Simulation summary

With LAK on r2SCAN geometries, we obtain for an O atom (bonded to 2 In and 1 Zn; 3.65 Å from the defect) at an O vacancy (charge 0; the missing O was bonded to 1 In, 1 Ga and 1 Zn; nearest metals Zn at 1.7 Å, In at 1.7 Å, Ga at 2.8 Å, In at 3.1 Å and Ga at 3.3 Å) in low-density amorphous InGaZnO$_4$ (5.24 g/cm³) (remark: such values missed their lab check; a learned potential made the glass; the sign means little, as η is near 1) a C_Q (e²qQ/h) of ¹⁷O of 4.01 MHz.
With r2SCAN meta-GGA, we obtain for an O atom (bonded to 1 In and 2 Zn; 3.39 Å from the defect) at an O vacancy (charge +2; the missing O was bonded to 1 In and 2 Zn; nearest metals In at 2.4 Å, Zn at 2.4 Å, Zn at 2.7 Å, In at 3.6 Å and In at 3.7 Å) in a-InZnO (In:Zn = 5:1) (remark: such values missed their lab check; a learned potential made the glass) a C_Q (e²qQ/h) of ¹⁷O of 3.05 MHz and an asymmetry parameter η of the electric field gradient tensor of 0.14.
With r2SCAN with semicore states, we obtain for an O atom (bonded to 2 Ga and 1 Zn at 1.84 to 1.97 Å) in amorphous In-Ga-Zn oxide (In:Ga:Zn = 2:2:1) (defect-free, quenched sample 2) (remark: such values missed their lab check; a learned potential made the glass) a C_Q (e²qQ/h) of ¹⁷O of 5.50 MHz.
With HSE06 on r2SCAN geometries, we obtain for an O atom (bonded to 1 In and 2 Ga; 3.38 Å from the defect) at interstitial H (charge +1; as a hydroxyl; nearest metals Ga at 2.3 Å, Zn at 2.4 Å, Ga at 2.7 Å, Zn at 2.9 Å and Ga at 3.6 Å) in amorphous oxide with a metal composition of In:Ga:Zn = 1:1:2 (remark: such values missed their lab check; a learned potential made the glass) a C_Q (e²qQ/h) of ¹⁷O of 6.12 MHz.
With r2SCAN meta-GGA, we obtain for an O atom (bonded to 4 In; 3.30 Å from the defect) at an O vacancy (charge +2; the missing O was bonded to 4 In; nearest metals In at 2.2 Å, In at 2.5 Å, In at 2.6 Å, In at 2.6 Å and In at 3.7 Å) in amorphous oxide with a metal composition of In:Ga:Zn = 10:1:1 (remark: such values missed their lab check; a learned potential made the glass) a C_Q (e²qQ/h) of ¹⁷O of -3.06 MHz and an asymmetry parameter η of the electric field gradient tensor of 0.10.
Calculations on an O atom (bonded to 4 In at 2.08 to 2.24 Å) in amorphous oxide with a metal composition of In:Ga:Zn = 4:2:3 (defect-free, quenched sample 5) with r2SCAN meta-GGA (remark: such values missed their lab check; a learned potential made the glass) yield a C_Q (e²qQ/h) of ¹⁷O of 2.06 MHz and an asymmetry parameter η of the electric field gradient tensor of 0.42.
With LAK on r2SCAN geometries, we obtain for an O atom (bonded to 1 In and 2 Ga; 3.88 Å from the defect) at an O vacancy (charge 0; the missing O was bonded to 3 Ga; nearest metals Ga at 1.4 Å, Ga at 1.7 Å, Ga at 2.1 Å, Ga at 3.5 Å and Ga at 3.5 Å) in amorphous oxide with a metal composition of In:Ga:Zn = 1:3:2 (remark: such values missed their lab check; a learned potential made the glass) a C_Q (e²qQ/h) of ¹⁷O of 3.03 MHz.
Calculations on an O atom (bonded to 2 Ga and 1 Zn; 2.84 Å from the defect) at interstitial H (charge +1; as a hydroxyl; nearest metals Zn at 2.4 Å, Zn at 2.5 Å, Zn at 2.7 Å, Ga at 3.1 Å and Ga at 3.1 Å) in amorphous oxide with a metal composition of In:Ga:Zn = 1:2:1 with LAK on r2SCAN geometries (remark: such values missed their lab check; a learned potential made the glass) yield a C_Q (e²qQ/h) of ¹⁷O of 4.58 MHz.